HSE06 on r2SCAN geometries predicts that Zr substituting for Si at the 90° Shockley partial in Si (Fd3̄m) (Burgers vector 1/6⟨112⟩, line along ⟨110⟩, glide plane (111), core structure: glide set, with the single-period reconstruction, one defect per 15.4 Å of line) (remark: the same calculation in r2SCAN missed its lab check) has a defect–dislocation interaction energy at defect charge q = 0, with attraction counted as positive of 2.05 eV.

HSE06 on r2SCAN geometries predicts that S on C's site at the C core of the Frank partial of vacancy type in SiC (P63mc) (4H polytype, Burgers vector 1/4[0001], line along ⟨11-20⟩, fault plane (0001), lowest core structure found, one defect per 12.3 Å of line) (remark: the same calculation in r2SCAN missed its lab check in Si) has a defect–dislocation binding energy at midgap EF, q = +1 at the core and q = +2 in the bulk, positive for attraction of 1.63 eV, a defect–dislocation interaction energy at defect charge q = +2, with attraction counted as positive of 1.25 eV, a defect–dislocation interaction energy at defect charge q = +1, with attraction counted as positive of 2.65 eV and a defect–dislocation interaction energy at defect charge q = 0, with attraction counted as positive of 3.42 eV.